1. rhombohedral In8P3NAs4 [#160]: PBEsol enthalpy of mixing ΔH_mix from the R3m end members In2PAs and In2NAs 16.62 meV atom⁻¹